DFT results

Task: estimate the r2SCAN result for the (110) GaNb2Rh2Sb surface in I-42d, No. 122 (GaNb2Rh2Sb-terminated, with GaNb2Rh2Sb beneath, from the bulk band edges).
Answer: ionization potential (IP) 4.40 eV

Task: estimate the HSE06 result for the (010) surface of BaCrF5 in P212121 (ending in F over 2 F, from the bulk band edges).
Answer: ionization potential (IP) 8.12 eV

Task: estimate the HSE06 result for the (001) surface of Mg4(CN2)N2 in Pnma (ending in Mg over N, from the bulk band edges).
Answer: ionization potential (IP) 3.88 eV

Q: What does r2SCAN give for the (11-1) barium metasilicate surface in C2/c, No. 15 (terminated by O (out of SiO), with O, Si (out of SiO) and O beneath, from the bulk band edges)?
A: The ionization potential (IP) is 6.58 eV.